Relaxed structures from a DFT study of these cases:
- an O vacancy with added H near the interface of amorphous ZrO2 on amorphous SiO2
- an O vacancy near the interface of amorphous ZrO2 on amorphous SiO2

They can include metastable forms and reference structures, such as a clean host or a free molecule. Learned potentials proposed many of the starting structures, and made any amorphous part.

A periodic cell (HO149Si35Zr40, charge +3), relaxed in r2SCAN:
225
Lattice="11 0 0 0 11 0 0 0 24.5741" pbc="T T T"
O 5.264 10.249 0
Si 7.998 2.412 0.228
O 7.098 3.805 0.22
Zr 3.277 10.796 0.255
O 0.737 8.706 0.405
O 1.249 3.297 0.557
Zr 4.351 7.608 0.935
O 7.033 1.315 0.998
O 9.331 2.856 1.082
Zr 10.721 4.725 1.104
O 8.855 5.894 1.201
O 6.278 8.005 1.227
Zr 10.787 10.329 1.221
O 1.591 0.3 1.331
O 9.041 8.749 1.361
Zr 7.269 10.104 1.49
O 3.975 0.877 1.92
O 9.087 0.182 2.006
O 3.313 9.213 2.014
Zr 2.268 2.185 2.108
O 0.638 6.017 2.348
O 4.192 3.348 2.528
O 3.499 6.675 2.568
Zr 5.694 1.96 2.743
Zr 7.847 5.002 2.71
O 0.228 9.134 2.939
O 0.285 1.721 3.034
O 5.846 10.803 2.974
Zr 9.302 1.955 3.118
O 7.431 3.044 3.064
O 9.773 4.272 3.178
Zr 1.74 7.736 3.273
O 7.575 9.137 3.308
Zr 9.388 8.275 3.394
O 1.743 3.712 3.474
Zr 3.717 10.483 3.577
O 5.984 5.29 3.674
Zr 3.871 5.001 3.753
O 2.648 1.128 4.055
O 8.257 6.502 4.064
O 8.219 0.632 4.39
Zr 0.292 5.155 4.385
O 10.919 7.238 4.542
O 2.72 8.833 4.647
O 5.428 1.738 4.714
O 2.164 6.06 4.733
Zr 6.742 10.117 4.88
Zr 1.151 2.122 5.026
O 9.985 2.424 5.22
O 9.256 9.141 5.309
O 4.738 10.195 5.276
O 3.733 3.849 5.479
Zr 6.639 6.239 5.463
O 6.183 8.191 5.482
O 0.308 0.249 5.615
O 4.538 6.263 5.653
O 1.089 3.982 5.941
Zr 9.252 0.411 6.101
O 10.074 5.501 6.129
Zr 4.202 8.366 6.242
Zr 4.409 2.126 6.373
Zr 9.925 7.546 6.429
O 7.564 4.747 6.614
Zr 2.697 5.216 6.729
O 2.341 1.6 6.789
Zr 9.361 3.649 6.808
O 7.376 10.669 6.767
O 8.416 1.907 7.218
O 8.079 7.185 7.154
Zr 1.069 10.276 7.169
O 0.574 8.236 7.41
O 2.964 9.774 7.37
O 4.94 0.519 7.589
O 3.169 7.044 7.641
O 5.843 2.82 7.703
O 9.999 10.417 7.815
O 3.312 3.748 8.116
O 5.172 8.681 8.061
O 0.026 3.068 8.211
O 1.152 5.601 8.25
Zr 6.84 0.985 8.268
O 5.574 5.707 8.413
Zr 7.669 5.776 8.575
Zr 1.851 2.277 8.735
O 8.891 4.138 8.783
O 1.128 0.336 8.89
Zr 1.712 7.411 9.115
Zr 4.046 10.437 9.052
Zr 5.09 3.846 9.346
Zr 10.818 4.673 9.547
O 9.545 6.466 9.514
Zr 4.797 7.348 9.458
O 8.473 1.089 9.728
O 3.496 1.447 9.657
O 6.142 10.453 9.662
O 3.167 8.682 9.783
Zr 10.169 10.795 9.813
O 6.984 7.305 10.127
O 0.372 8.845 10.056
O 6.028 2.172 10.245
O 3.309 6.123 10.186
O 6.88 4.584 10.261
O 1.36 3.575 10.53
Zr 8.016 2.923 10.688
O 8.965 9.277 10.754
O 0.807 6.283 10.874
H 6.89 6.673 10.862
Zr 10.181 7.614 10.97
Zr 6.999 9.493 11.134
O 10.856 1.036 11.154
O 4.031 3.776 11.179
O 9.814 3.857 11.224
O 5.16 8.333 11.409
O 4.009 10.657 11.412
Zr 4.224 1.758 11.636
Zr 2.551 5.089 11.747
Zr 0.184 2.656 12.18
Si 4.183 9.311 12.284
O 7.315 10.903 12.391
O 2.37 1.991 12.529
O 7.972 2.413 12.592
O 2.856 8.675 12.948
O 5.495 1.663 13.12
O 9.867 7.2 13.08
Si 7.055 1.254 13.26
O 1.044 4.362 13.308
O 3.499 5.934 13.282
O 7.366 8.175 13.284
O 5.163 9.682 13.56
Si 1.89 1.453 14.018
O 0.326 1.811 13.992
Si 8.453 7.234 14.034
O 2.146 10.884 14.042
Si 2.233 9.329 14.311
O 7.836 5.814 14.393
O 0.732 8.736 14.423
Si 6.136 8.689 14.365
O 9.71 4.083 14.528
Si 10.762 7.511 14.586
Si 4.349 6.025 14.651
O 5.396 7.304 14.675
O 7.473 0.974 14.785
Si 0.283 4.54 14.764
O 5.113 4.601 14.829
O 0.437 6.158 15.018
O 2.791 2.217 15.088
O 9.324 7.859 15.27
Si 8.445 4.648 15.401
O 7.02 9.463 15.467
O 3.105 9.088 15.631
O 7.23 3.728 15.943
O 3.491 6.233 16.018
Si 7.705 10.903 15.954
O 0.758 3.873 16.138
Si 5.61 3.841 16.187
O 4.958 2.374 16.445
O 9.27 10.936 16.387
Si 3.403 1.931 16.562
O 9.169 5.327 16.66
O 3.056 0.4 16.912
O 0.337 1.409 17.099
Si 3.369 9.835 17.062
O 6.962 0.307 17.316
Si 0.945 2.895 17.424
O 5.081 4.733 17.452
Si 4.19 6.103 17.489
O 4.9 9.819 17.473
O 2.553 2.809 17.627
Si 10 0.663 17.658
O 5.262 7.278 17.773
O 2.52 9.017 18.146
Si 8.965 5.705 18.216
Si 6.154 10.336 18.306
O 9.159 1.84 18.427
O 7.623 6.525 18.366
O 3.053 6.378 18.612
O 10.22 6.601 18.664
O 6.976 9.008 18.73
O 0.216 3.413 18.78
Si 6.46 7.481 18.84
O 10.282 10.546 18.793
O 8.784 4.365 19.081
Si 9.713 3.08 19.331
Si 2.65 7.837 19.256
O 5.847 0.177 19.642
O 1.215 7.723 19.915
Si 10.695 7.27 20.049
Si 9.803 10.194 20.305
O 6.013 7.103 20.355
O 3.718 8.314 20.392
O 9.827 8.585 20.448
O 8.31 10.729 20.634
Si 6.888 0.475 20.84
O 9.615 2.782 20.934
O 7.115 2.062 20.978
O 10.565 6.153 21.228
Si 4.783 7.52 21.327
O 10.842 10.922 21.328
Si 8.265 2.799 21.84
O 4.01 6.235 21.927
O 7.767 4.282 22.248
O 6.174 10.978 22.202
O 5.396 8.472 22.515
O 1.163 7.52 22.703
Si 0.42 0.368 22.757
O 1.009 1.896 22.766
Si 10.802 6.589 22.768
O 2.609 4.118 22.973
O 5.205 4.18 23.021
Si 3.89 5.132 23.115
O 1.718 10.317 23.095
O 9.551 7.478 23.241
Si 6.076 9.764 23.226
O 8.412 2.025 23.281
Si 6.696 4.643 23.412
Si 1.986 2.81 23.696
O 6.777 6.197 23.742
Si 1.624 8.71 23.656
O 10.951 5.385 23.846
O 7.505 9.438 23.942
O 10.424 0.102 23.978
O 3.189 8.682 24.094
O 3.106 1.802 24.314
O 3.895 5.943 24.517
Zr 8.102 7.468 24.515

A periodic cell (HO149Si35Zr40, charge +3), relaxed in r2SCAN:
225
Lattice="11 0 0 0 11 0 0 0 24.5741" pbc="T T T"
O 5.244 10.188 0.003
Si 7.994 2.377 0.217
O 7.08 3.756 0.199
Zr 3.256 10.769 0.236
O 0.735 8.687 0.421
O 1.242 3.26 0.553
Zr 4.364 7.616 0.885
O 7.02 1.27 0.965
O 9.328 2.809 1.074
Zr 10.703 4.68 1.092
O 8.833 5.836 1.205
O 6.293 8.001 1.235
Zr 10.765 10.313 1.225
O 1.567 0.29 1.309
O 9.043 8.726 1.366
Zr 7.262 10.077 1.48
O 3.957 0.854 1.902
O 9.069 0.166 2.03
O 3.307 9.21 1.976
Zr 2.248 2.145 2.105
O 0.638 5.978 2.314
O 4.181 3.331 2.469
O 3.496 6.686 2.499
Zr 5.688 1.939 2.683
Zr 7.863 4.982 2.754
O 0.232 9.139 2.947
O 5.849 10.79 2.949
O 7.414 3.011 3.017
O 0.265 1.673 3.069
Zr 9.296 1.936 3.137
O 9.791 4.221 3.181
Zr 1.751 7.726 3.227
O 7.599 9.163 3.321
Zr 9.4 8.287 3.412
O 1.73 3.662 3.457
O 5.96 5.384 3.542
Zr 3.902 5.002 3.646
Zr 3.707 10.467 3.562
O 2.62 1.098 4.041
O 8.293 6.539 4.043
Zr 0.347 5.11 4.344
O 8.253 0.637 4.46
O 10.954 7.205 4.523
O 2.73 8.817 4.597
O 5.447 1.708 4.666
O 2.215 6.045 4.651
Zr 6.74 10.134 4.865
Zr 1.147 2.106 5.046
O 9.976 2.422 5.285
O 4.734 10.192 5.254
O 3.844 3.893 5.395
Zr 6.635 6.233 5.412
O 9.274 9.073 5.375
O 6.238 8.222 5.485
O 0.295 0.255 5.73
O 4.578 6.281 5.66
O 1.224 3.974 5.931
O 7.43 4.408 5.863
O 10.123 5.39 6.024
Zr 9.241 0.476 6.199
Zr 4.232 8.37 6.221
Zr 4.484 2.197 6.324
Zr 9.925 7.42 6.371
Zr 2.778 5.235 6.646
O 2.428 1.661 6.745
Zr 9.054 3.731 6.661
O 7.38 10.679 6.772
O 8.084 6.822 7.115
Zr 0.989 10.201 7.243
O 0.486 8.183 7.415
O 2.883 9.736 7.386
O 4.873 0.543 7.531
O 8.498 1.886 7.491
O 3.107 7.081 7.514
O 5.92 2.815 7.709
O 9.967 10.422 7.941
O 5.155 8.678 7.991
O 3.442 3.822 8.075
O 1.201 5.637 8.241
Zr 6.747 0.892 8.272
O 0.12 3.065 8.344
O 9.056 4.475 8.549
Zr 1.946 2.369 8.616
O 5.723 5.795 8.602
O 1.196 0.382 8.939
Zr 7.753 6.056 8.99
Zr 3.913 10.525 9.039
Zr 1.848 7.471 9.075
Zr 5.265 3.888 9.345
Zr 10.912 4.759 9.443
Zr 5.011 7.546 9.582
O 5.901 10.459 9.618
O 3.525 1.522 9.663
O 8.205 0.506 9.848
O 9.664 6.61 9.757
O 3.275 8.724 9.828
Zr 10.25 10.83 9.851
O 7.119 7.712 9.99
O 0.531 8.956 10.006
O 7.155 4.392 10.202
O 3.477 6.218 10.157
O 6.119 2.115 10.272
O 1.399 3.68 10.586
Zr 8.13 2.584 10.71
O 10.242 1.624 10.853
O 0.999 6.382 10.882
Zr 7.198 9.666 10.926
O 4.13 3.821 11.128
Zr 10.434 7.745 11.121
O 9.257 9.407 11.059
O 9.741 4.103 11.365
O 5.335 8.539 11.49
O 3.947 10.755 11.494
Zr 4.261 1.803 11.622
Zr 2.673 5.197 11.649
H 9.38 4.71 12.025
Zr 0.299 2.751 12.162
Si 4.289 9.432 12.348
O 7.152 10.885 12.437
O 2.341 1.969 12.477
O 7.922 2.364 12.607
O 2.966 8.667 12.917
O 9.866 7.093 13.133
O 5.446 1.744 13.184
Si 6.968 1.228 13.319
O 0.947 4.365 13.344
O 3.495 5.946 13.287
O 7.395 8.227 13.352
O 5.122 9.773 13.726
O 0.294 1.688 13.835
Si 1.872 1.38 13.962
O 2.132 10.822 14.005
Si 8.446 7.262 14.083
O 0.771 8.63 14.253
Si 2.269 9.262 14.26
Si 6.148 8.724 14.387
O 9.648 4.097 14.534
O 7.806 5.852 14.465
Si 10.773 7.462 14.606
Si 4.353 6.053 14.651
O 5.384 7.335 14.668
O 7.432 0.97 14.829
Si 0.225 4.534 14.813
O 5.111 4.625 14.826
O 2.714 2.183 15.046
O 0.431 6.13 15.123
O 9.365 7.884 15.296
Si 8.4 4.661 15.442
O 7.019 9.449 15.54
O 3.034 9.034 15.643
O 7.194 3.729 15.974
O 3.478 6.237 16.012
Si 7.675 10.895 15.998
O 0.686 3.789 16.142
Si 5.569 3.84 16.18
O 4.913 2.365 16.381
O 9.244 10.934 16.405
Si 3.366 1.907 16.512
O 9.168 5.302 16.692
O 3.036 0.374 16.855
O 0.33 1.351 17.132
Si 3.336 9.812 17.05
O 6.933 0.308 17.359
Si 0.923 2.843 17.442
O 5.022 4.704 17.456
Si 4.158 6.093 17.488
O 4.866 9.8 17.47
O 2.535 2.78 17.596
Si 9.975 0.636 17.684
O 5.249 7.248 17.772
Si 8.96 5.695 18.243
O 2.488 9.025 18.159
Si 6.112 10.316 18.32
O 9.147 1.83 18.438
O 7.613 6.508 18.377
O 3.018 6.383 18.603
O 10.214 6.6 18.673
O 6.941 8.989 18.736
O 0.216 3.376 18.801
Si 6.44 7.458 18.844
O 10.236 10.51 18.81
O 8.79 4.356 19.109
Si 9.707 3.061 19.348
Si 2.626 7.838 19.262
O 5.796 0.143 19.663
O 1.198 7.727 19.937
Si 10.681 7.26 20.066
Si 9.761 10.167 20.325
O 5.994 7.071 20.355
O 3.709 8.303 20.388
O 9.797 8.559 20.476
O 8.264 10.694 20.645
Si 6.848 0.451 20.852
O 9.601 2.752 20.944
O 7.091 2.035 20.977
O 10.549 6.126 21.228
Si 4.764 7.493 21.323
O 10.797 10.909 21.335
Si 8.245 2.771 21.839
O 3.979 6.209 21.907
O 7.749 4.256 22.242
O 6.139 10.957 22.218
O 5.386 8.434 22.518
O 1.135 7.487 22.713
Si 0.385 0.348 22.762
O 0.98 1.873 22.766
Si 10.778 6.551 22.772
O 2.591 4.095 22.97
O 5.187 4.162 23.006
Si 3.871 5.111 23.103
O 1.678 10.292 23.088
Si 6.066 9.727 23.226
O 8.407 1.992 23.271
O 9.53 7.438 23.253
Si 6.679 4.613 23.409
Si 1.973 2.781 23.687
Si 1.596 8.686 23.653
O 10.927 5.334 23.832
O 6.762 6.166 23.754
O 7.5 9.405 23.931
O 10.391 0.076 23.983
O 3.169 8.666 24.059
O 3.1 1.765 24.278
O 3.89 5.937 24.494
Zr 8.089 7.429 24.537

A periodic cell (HO149Si35Zr40, charge +3), relaxed in r2SCAN:
225
Lattice="11 0 0 0 11 0 0 0 24.5741" pbc="T T T"
Zr 8.14 7.42 0.012
Si 8.055 2.357 0.287
O 7.092 3.717 0.292
Zr 3.302 10.696 0.281
O 0.825 8.614 0.48
O 1.284 3.248 0.56
Zr 4.408 7.519 0.928
O 7.07 1.221 0.967
O 9.375 2.807 1.143
Zr 10.742 4.66 1.146
O 8.882 5.757 1.17
O 6.317 8.035 1.273
Zr 10.804 10.229 1.264
O 1.599 0.224 1.419
O 9.075 8.677 1.423
Zr 7.308 10.031 1.498
O 3.965 0.815 1.94
O 9.133 0.151 2.037
O 3.399 9.166 1.968
Zr 2.278 2.141 2.101
O 0.598 5.991 2.398
O 4.206 3.275 2.459
O 3.469 6.614 2.516
Zr 5.72 1.884 2.612
Zr 7.855 4.904 2.692
O 5.863 10.717 2.903
O 7.45 2.935 3.011
O 0.253 9.067 3.013
O 0.315 1.688 3.109
Zr 9.322 1.9 3.187
O 9.795 4.189 3.232
Zr 1.745 7.643 3.279
O 1.774 3.699 3.414
O 5.945 5.342 3.43
O 7.664 9.178 3.374
Zr 9.428 8.253 3.563
Zr 3.714 10.425 3.554
Zr 3.878 4.918 3.665
O 8.285 6.494 3.936
O 2.77 1.16 4.186
Zr 0.286 5.089 4.419
O 8.312 0.575 4.48
O 5.597 1.607 4.585
O 2.765 8.787 4.6
O 2.205 6.006 4.697
O 10.951 7.139 4.676
Zr 6.736 10.168 4.856
Zr 1.116 2.093 5.041
O 9.899 2.421 5.35
Zr 6.637 6.237 5.29
O 4.718 10.248 5.262
O 3.797 3.769 5.411
O 6.182 8.235 5.417
O 9.274 8.963 5.525
O 0.234 0.223 5.566
O 4.597 6.202 5.62
O 7.362 4.369 5.708
O 1.182 3.933 5.899
Zr 4.326 1.899 6.059
O 10.055 5.316 6.18
Zr 4.252 8.345 6.241
Zr 9.244 0.46 6.26
Zr 2.773 5.195 6.634
Zr 9.974 7.351 6.615
Zr 8.877 3.712 6.668
O 2.252 1.519 6.772
O 7.359 10.701 6.771
O 7.924 6.771 7.013
Zr 1.135 10.258 7.059
O 0.704 8.25 7.308
O 2.978 9.698 7.254
O 4.762 0.496 7.498
O 5.687 2.749 7.454
O 8.47 1.881 7.593
O 3.318 6.967 7.643
O 10.171 10.438 7.87
O 5.169 8.739 8.027
O 3.249 3.753 8.1
O 1.24 5.566 8.074
Zr 6.61 0.958 8.209
O 0.013 2.989 8.277
Zr 1.845 2.278 8.702
O 8.706 4.3 8.736
O 9.912 6.768 8.795
O 1.521 0.188 8.942
Zr 7.86 6.247 8.948
O 5.848 5.537 8.989
Zr 1.726 7.373 9.027
Zr 3.796 10.505 9.024
Zr 5.011 3.698 9.168
Zr 10.794 4.727 9.28
Zr 4.871 7.459 9.503
O 8.276 0.304 9.703
O 3.693 1.67 9.678
O 6.973 7.837 9.746
O 3.177 8.685 9.746
O 5.768 10.767 9.705
Zr 10.381 10.499 9.828
O 6.58 2.522 9.861
O 0.514 8.771 10.072
O 3.319 6.184 10.164
Zr 8.569 2.348 10.253
O 1.402 3.543 10.484
O 0.786 6.134 10.646
O 10.541 1.287 10.704
Zr 7.166 9.682 10.681
O 9.166 9.172 10.839
O 9.829 3.807 11.006
O 8.689 6.133 11.034
O 4.13 3.789 11.146
Zr 10.272 7.51 11.143
H 8.87 5.255 11.424
O 5.215 8.538 11.385
O 3.73 10.746 11.469
Zr 2.522 5.086 11.557
Zr 4.102 1.794 11.708
Zr 0.168 2.689 12.081
O 8.241 2.057 12.217
Si 4.191 9.438 12.282
O 7.313 10.626 12.358
O 2.262 1.966 12.566
O 5.691 1.672 12.844
Si 7.199 1.091 13.015
O 10.865 7.614 12.98
O 3 8.713 13.118
O 0.679 4.347 13.247
O 3.205 5.895 13.223
O 7.48 8.033 13.341
O 5.2 9.834 13.561
O 0.137 1.658 13.806
Si 1.701 1.36 14.026
Si 6.079 8.595 14.029
O 1.998 10.807 14.128
O 5.214 7.296 14.32
O 9.323 4.391 14.48
Si 4.144 6.063 14.51
Si 2.485 9.341 14.542
O 7.542 0.815 14.592
Si 0.053 7.61 14.575
O 4.895 4.643 14.739
Si 10.955 4.599 14.701
Si 8.201 7.842 14.811
O 2.576 2.149 15.097
O 0.214 6.131 15.138
O 9.672 8.289 15.142
O 1.241 8.516 15.096
O 7.775 6.395 15.316
O 7.168 9.15 15.37
Si 8.28 4.864 15.64
O 3.544 9.406 15.768
Si 7.612 10.842 15.849
O 7.024 3.888 15.92
O 3.389 6.419 15.905
O 0.412 3.711 15.956
Si 5.412 3.957 16.126
O 4.763 2.5 16.407
Si 3.224 2.027 16.581
O 9.037 10.906 16.575
O 6.471 0.124 16.916
O 9.166 4.975 16.964
O 3.013 0.537 17.124
O 0.162 1.387 17.136
Si 0.702 2.927 17.339
Si 3.342 9.978 17.288
O 4.908 4.87 17.372
Si 4.111 6.285 17.361
O 2.313 2.965 17.535
O 5.261 7.415 17.554
Si 9.875 0.639 17.779
O 2.301 9.073 18.119
O 4.628 9.902 18.223
O 7.512 6.473 18.323
Si 6.13 10.387 18.32
Si 8.838 5.603 18.41
O 3.044 6.532 18.539
O 9.028 1.796 18.577
O 7.024 9.052 18.574
O 0.013 3.475 18.706
Si 6.403 7.546 18.702
O 10.06 6.56 18.792
O 10.246 10.51 18.866
Si 2.537 7.916 19.249
Si 9.61 3.07 19.43
O 8.611 4.34 19.381
O 6.266 0.424 19.512
O 1.126 7.671 19.91
Si 10.625 7.222 20.135
O 5.875 7.219 20.193
Si 9.872 10.154 20.407
O 3.555 8.34 20.455
O 9.793 8.55 20.559
O 8.454 10.771 20.848
Si 7.043 0.539 20.904
O 9.71 2.754 21.031
O 7.194 2.118 21.151
O 10.553 6.09 21.3
Si 4.706 7.536 21.275
O 0.008 10.823 21.354
O 4.043 6.185 21.88
Si 8.384 2.826 21.969
O 6.172 10.903 22.104
O 7.906 4.307 22.416
O 5.402 8.427 22.467
O 1.179 7.471 22.725
Si 0.498 0.29 22.807
O 1.06 1.823 22.801
Si 10.83 6.526 22.831
O 2.679 4.034 22.957
O 5.28 4.153 22.993
Si 3.941 5.081 23.076
Si 6.098 9.718 23.175
O 1.791 10.244 23.176
O 9.586 7.417 23.316
O 8.542 1.998 23.366
Si 6.735 4.613 23.502
Si 2.038 2.753 23.712
Si 1.678 8.618 23.705
O 0.02 5.323 23.892
O 6.747 6.157 23.894
O 7.513 9.37 23.918
O 10.48 10.99 24.002
O 3.25 8.57 24.096
O 3.125 1.736 24.372
O 3.923 5.873 24.485
O 5.269 10.248 24.493

A periodic cell (HO149Si35Zr40, charge +1), relaxed in r2SCAN:
225
Lattice="11 0 0 0 11 0 0 0 24.5741" pbc="T T T"
O 7.043 3.715 0.11
Zr 8.043 7.385 0.081
Si 8.015 2.4 0.208
Zr 3.274 10.766 0.258
O 0.766 8.677 0.485
O 1.219 3.303 0.559
O 7.057 1.267 0.936
Zr 4.335 7.574 0.923
O 9.323 2.831 1.103
Zr 10.627 4.675 1.156
O 6.246 8.025 1.245
O 1.568 0.294 1.303
Zr 10.776 10.323 1.261
O 8.726 5.856 1.436
O 9.033 8.737 1.388
Zr 7.258 10.102 1.488
O 3.958 0.869 1.906
O 9.069 0.158 2.027
O 3.34 9.234 1.959
Zr 2.243 2.16 2.102
O 0.614 5.958 2.333
O 4.183 3.346 2.508
O 3.441 6.679 2.519
Zr 5.676 1.949 2.731
O 0.244 1.656 3.028
O 7.395 3.017 3.003
O 0.208 9.146 2.978
O 5.828 10.793 2.954
Zr 9.279 1.927 3.148
Zr 7.857 5.005 3.11
O 9.81 4.187 3.252
Zr 1.685 7.701 3.256
O 7.543 9.143 3.318
Zr 9.348 8.293 3.425
O 1.718 3.652 3.455
O 5.917 5.451 3.639
Zr 3.702 10.471 3.561
Zr 3.881 5.007 3.709
O 2.585 1.075 4.003
O 8.31 6.64 4.292
O 8.191 0.613 4.415
Zr 0.351 5.076 4.39
O 10.919 7.181 4.514
O 2.698 8.813 4.596
O 5.388 1.698 4.687
O 2.18 6.036 4.686
Zr 6.697 10.113 4.893
Zr 1.127 2.052 5.048
O 9.975 2.373 5.255
O 4.692 10.19 5.279
O 3.838 3.86 5.422
O 9.226 9.101 5.359
O 7.577 4.396 5.501
O 6.162 8.182 5.504
O 0.269 0.196 5.647
Zr 6.524 6.208 5.64
O 4.475 6.277 5.673
O 1.216 3.92 5.908
O 10.141 5.352 6.104
Zr 9.202 0.39 6.151
Zr 4.147 8.368 6.239
Zr 9.817 7.367 6.323
Zr 4.438 2.15 6.402
Zr 9.019 3.66 6.622
O 2.384 1.583 6.726
Zr 2.738 5.161 6.699
O 7.309 10.645 6.779
O 8.02 6.752 7.118
Zr 0.933 10.144 7.174
O 8.369 1.85 7.267
O 0.435 8.101 7.324
O 2.842 9.691 7.41
O 4.871 0.521 7.634
O 3.126 7.017 7.579
O 5.888 2.847 7.699
O 9.91 10.35 7.833
O 5.094 8.692 8.024
O 3.376 3.661 8.054
O 0.032 2.969 8.196
O 1.191 5.514 8.165
Zr 6.765 0.945 8.333
O 5.729 5.716 8.261
O 8.81 4.233 8.589
Zr 1.842 2.203 8.667
O 1.054 0.306 8.819
Zr 7.689 5.975 9.005
Zr 1.655 7.386 8.964
Zr 3.982 10.351 9.083
Zr 5.076 3.939 9.365
Zr 10.811 4.577 9.393
Zr 4.858 7.339 9.482
O 9.671 6.456 9.552
O 3.405 1.31 9.684
O 6.03 10.42 9.724
O 8.435 1.047 9.759
O 3.148 8.514 9.802
Zr 10.154 10.73 9.831
O 0.4 8.864 9.947
O 6.918 7.535 9.976
O 3.649 5.799 10.056
O 5.983 2.165 10.195
O 6.863 4.575 10.32
O 1.374 3.508 10.47
Zr 7.978 2.853 10.703
O 0.995 6.233 10.695
O 9.027 9.218 10.772
O 9.815 3.74 11.081
Zr 10.318 7.587 11.057
Zr 7.027 9.352 11.13
O 10.875 0.935 11.189
O 4.021 3.643 11.197
O 5.08 8.29 11.47
O 3.861 10.568 11.486
Zr 4.215 1.655 11.609
Zr 2.574 5.02 11.628
Zr 0.212 2.605 12.113
O 7.331 10.888 12.299
Si 4.198 9.288 12.398
O 2.37 1.896 12.548
O 7.937 2.394 12.597
H 1.499 8.011 12.727
O 0.541 7.785 12.842
O 5.488 1.585 13.103
O 7.326 8.222 13.098
Si 7.05 1.177 13.223
O 1.022 4.339 13.219
O 3.442 5.964 13.164
O 2.918 8.694 13.245
Si 8.586 7.121 13.326
O 5.237 9.698 13.598
Si 1.868 1.44 14.05
O 0.313 1.834 13.973
O 7.847 5.931 14.198
O 2.066 10.872 14.248
Si 6.241 8.623 14.292
O 9.669 4.144 14.472
Si 4.317 6.061 14.516
O 5.417 7.27 14.543
Si 0.102 7.61 14.466
O 9.535 7.923 14.469
O 7.498 0.876 14.74
Si 0.251 4.552 14.669
O 5.012 4.608 14.725
Si 2.405 9.384 14.664
O 0.431 6.138 14.953
O 2.789 2.214 15.103
O 1.064 8.663 15.19
Si 8.408 4.836 15.256
O 7.1 9.338 15.46
O 7.21 3.885 15.826
O 3.507 9.309 15.824
O 3.482 6.359 15.893
Si 7.677 10.815 15.925
O 0.701 3.854 16.047
Si 5.601 3.952 16.094
O 4.971 2.494 16.441
O 9.069 5.55 16.547
O 9.207 10.893 16.47
Si 3.427 2.036 16.579
O 3.169 0.536 17.085
O 0.327 1.409 17.082
O 6.771 0.251 17.181
Si 0.915 2.925 17.349
O 5.083 4.882 17.337
Si 4.23 6.274 17.343
Si 3.406 9.973 17.307
O 2.521 2.925 17.588
O 5.361 7.408 17.582
Si 10.014 0.638 17.672
Si 8.91 5.73 18.137
O 4.752 9.846 18.115
O 2.341 9.131 18.179
Si 6.203 10.4 18.411
O 9.163 1.784 18.473
O 7.599 6.539 18.477
O 3.135 6.553 18.503
O 0.183 3.452 18.698
O 10.18 6.552 18.678
O 7.073 9.068 18.73
Si 6.448 7.568 18.777
O 10.359 10.533 18.804
O 8.722 4.317 18.884
Si 2.583 7.911 19.237
Si 9.696 3.105 19.266
O 6.071 0.343 19.686
O 1.194 7.579 19.909
Si 10.655 7.214 20.064
O 5.857 7.198 20.24
Si 9.897 10.184 20.32
O 3.577 8.398 20.435
O 9.86 8.576 20.451
O 8.447 10.775 20.714
Si 7.049 0.546 20.929
O 9.678 2.926 20.889
O 7.225 2.133 21.058
O 10.472 6.139 21.273
Si 4.691 7.586 21.292
O 10.961 10.89 21.326
Si 8.381 2.905 21.866
O 3.954 6.282 21.908
O 6.296 0 22.243
O 7.82 4.37 22.25
O 5.38 8.518 22.452
Si 0.438 0.336 22.793
O 0.997 1.873 22.799
Si 10.685 6.584 22.819
O 1.056 7.509 22.751
O 5.198 4.212 22.891
O 2.593 4.109 22.958
Si 3.872 5.138 23.069
O 1.726 10.283 23.146
Si 6.101 9.754 23.219
O 8.579 2.099 23.277
O 9.44 7.467 23.301
Si 6.676 4.637 23.378
Si 1.972 2.812 23.715
Si 1.602 8.668 23.702
O 6.719 6.177 23.789
O 10.806 5.368 23.892
O 10.409 0.026 23.974
O 7.488 9.37 23.973
O 3.181 8.614 24.071
O 3.094 1.805 24.327
O 3.895 5.904 24.491
O 5.246 10.258 24.527
